Computed values

WMoSO3 (Amm2, orthorhombic); DFT-PBEsol (remark: doubtful: the cell and its end members may not have kept one structure); ΔE_mix vs. Cmmm WMoO4 and Cmmm WMoS4 145.9 meV/atom
WMoS3O (Amm2); revTPSS (remark: doubtful: it includes the strain energy of another functional's geometry); ΔE_mix vs. Cmmm WMoO4 and Cmmm WMoS4 96.92 meV/atom